Crystal & Symmetry & System & Method & Remark & Result \\
\hline
corundum-type gallium oxide & - & H at an interstitial site (H$_{i}$), net charge +1 per defect, number density 1 x 10^20/cm^3, scattering by free charge carriers excluded & r2SCAN + T-matrix and Boltzmann transport & this method missed its lab check on dopants that give free carriers; the defect's scattering is probably a little low & average rate of phonon scattering by defects at 1.5 THz from bond-stiffness changes alone 0.64 ns⁻¹; average rate of phonon scattering by defects at 2 THz from bond-stiffness changes alone 2.4 ns⁻¹; average rate of phonon scattering by defects at 3 THz from bond-stiffness changes alone 27 ns⁻¹; average rate of phonon scattering by defects at 4 THz from bond-stiffness changes alone 47 ns⁻¹; average rate of phonon scattering by defects at 6 THz from bond-stiffness changes alone 39 ns⁻¹; average rate of phonon scattering by defects at 8 THz from bond-stiffness changes alone 79 ns⁻¹ \\
single Ca atom on freestanding pristine hexagonal bilayer SiO$_{2}$ & - & - & HSE06+rVV10 on r2SCAN+rVV10 geometries & the same calculation in r2SCAN+rVV10 missed its lab check & maximum binding energy over all sites, relative to the free atom (positive = bound) 0.01 eV; energy at the top of the pass-through barrier, relative to the atom far from the sheet 1.56 eV \\
InCp adsorbed on amorphous InGaZnO4 with 6.9 OH per nm² & - & adsorbed without dissociation, 0.86/nm² & r2SCAN+rVV10 & partly dissociated, with a bond stretched by over 18%; one small patch, and a learned potential made the glass; the surface is metastable, as it has a lower form & Bader charge on the adsorbate (net, positive for electron loss) 0.17 e; VL shift upon adsorption -0.18 eV \\
rutile TiO2 with 2 Al for Ti and 1 O vacancy in 16 formula units & - & lowest arrangement found, (110) film at +1% biaxial strain, space group Cm, the ideal rutile cell's axes a ≤ b & DFT (LDA) & not checked against measurements; the rutile cell can't hold a distortion that may lower it; for one orientation of the dopants; the cell is polar, so this may be a frozen ferroelectric's response; undoped rutile TiO2 comes out much too soft; includes local shifts around the defects & ionic polarisation using formal charges 10.1 μC/cm² \\
bare Ru(0001) surface & - & C atom (bonded to H, 2 C and Ru; one of 6 alike) of intact adsorbed RuCp2, adsorbed at a surface density of 0.99 × 10¹⁴ per cm² & r2SCAN ΔSCF on r2SCAN+rVV10 geometries & its lab check passed, but had no case like this; partly dissociated, with a bond stretched by over 18%; at best metastable, as a reacted form is lower & C 1s core-electron binding energy (CEBE) from E$_{F}$ on a scale anchored to one measured line 284.64 eV \\
amorphous SiO$_{2}$ with 4.1 OH/nm² & - & methoxo(methyl)bis(methylcyclopentadienyl)hafnium adsorbed on a full inhibitor layer of trimethoxy(propyl)silane (bound by Si(nPr)(OMe)3 + H* → SiC5H13O2* + CH4O; 2.8 per nm²), in-plane cell area 1.45 nm² & optB88-vdW//r2SCAN+rVV10 & not checked against measurements; one patch of a glass that a learned potential made; the slab has a lower form & molecular ΔE$_{ads}$ (negative for binding) -1.00 eV \\
Se at the Σ5 (210)[001] symmetric tilt grain boundary in fcc Cu & - & substituting for Cu 1.7 Å from the boundary plane, one solute atom per 0.86 nm² & DFT-r2SCAN & this method missed its lab check & segregation energy relative to a substitutional site in bulk Cu (negative = favorable segregation) -0.46 eV \\
2H-WSe2 & P63/mmc & interstitial Zn, with the pure elements as reservoirs & DFT-HSE06 & a lower state may be missing; not checked against measurements & formation energy (E$_{F}$ = E$_{g}$/2) 2.21 eV; equilibrium charge state for a mid-gap Fermi level 1 e; formation energy E$_{f}$ of the defect with charge +2 for a Fermi level at the top of the valence band 0.95 eV; formation energy E$_{f}$ of the defect with charge +1 for a Fermi level at the top of the valence band 1.45 eV; formation energy E$_{f}$ of the defect with charge 0 for a Fermi level at the top of the valence band 2.31 eV \\
the gas-phase dissociative ionization e⁻ + InCl(NEt2) → InCl + NEt2⁺ (rearranged) + 2 e⁻ & - & - & ωB97M-V//ωB97X-D3(BJ) & not checked against measurements & 0 K thermochemical threshold energy 5.63 eV \\
otherwise clean silicon (001)-(2×1) surface & - & reaction OH* → O* + H* (decomposition of an adsorbed fragment; the group's H moves to a surface Si atom that is two bonds from its site, and its O atom bonds to a surface Si atom that is bonded to its site) at the two atoms of one dimer (Si-OH and Si-H), in-plane supercell area 2.36 nm² & rev-vdW-DF2//r2SCAN+rVV10 & not checked against measurements & reaction energy ΔE 0.13 eV; reaction energy for forming the product at the most favourable site found -0.65 eV \\
the hcp Ti(0001) / hcp Ru(0001) junction & - & mean of 3 small samples, listed from the bottom up, matched at 13:16 surface cells, strained by up to 1.1%, each crystal's close-packed rows turned from the last one's by 14°, with about 25% of the atoms exchanged at random between the two interfacial planes & r2SCAN + Landauer transport & this method missed its lab check on sharp joins of pure metals; the mixing is imposed, and needn't be stable; may not be converged & RA 1.87 fΩ m² \\
Co & P63/mmc & cleavage through a sheet of Li on Co sites in the (0001) plane, 4.78 Li per nm² or 1 per 4 primitive cells of the plane, neutral cell, cut between atomic planes 1.98 Å apart & DFT-PBEsol & - & largest site magnetic moment with the two halves pulled rigidly apart by 0.25 Å 1.71 μB; largest site magnetic moment with the two halves pulled rigidly apart by 0.45 Å 1.73 μB; largest site magnetic moment with the two halves pulled rigidly apart by 0.55 Å 1.74 μB; largest site magnetic moment with the two halves pulled rigidly apart by 0.65 Å 1.74 μB; largest site magnetic moment with the two halves pulled rigidly apart by 0.9 Å 1.76 μB; largest site magnetic moment with the two halves pulled rigidly apart by 1.4 Å 1.76 μB \\